Calculated properties

K3PbNp3S8 [No. 166] / r2SCAN+rVV10 / total DOS at the Fermi energy calculated with SOC: 0.33 per eV per atom
half-Heusler GdPdBi / r2SCAN+rVV10 / volume: 25.0 Å³/atom
RbPb2UBr8 [No. 10] / r2SCAN+U / E_VBM − E_VBM(opposite spin): 1.90 eV / opposite-spin conduction band edge above the CBM: 0.03 eV
LaNiRhSi2 [No. 119] / r2SCAN meta-GGA / closest Ni–Si contact distance: 2.39 Å / closest Rh–Si contact distance: 2.39 Å / closest La–Si contact distance: 3.18 Å
GdAuAl4Ge2 [No. 166] / r2SCAN meta-GGA / volume: 19.9 Å³/atom
Y2Pt2Ge [No. 15] / r2SCAN meta-GGA / average QTAIM atomic volume of Y: 15.1 Å³ / average QTAIM atomic volume of Pt: 25.0 Å³ / average QTAIM atomic volume of Ge: 21.2 Å³
Pu2Ir3Si [R-3m] / r2SCAN meta-GGA / closest Ir–Si contact distance: 2.51 Å / closest Pu–Pu contact distance: 2.78 Å
La4Ru2Zn [No. 166] / r2SCAN meta-GGA / CIE 1976 lightness: 76 / CIELAB red-green coordinate a*: 1 / b* (CIELAB color): -3 / CIELAB chroma: 3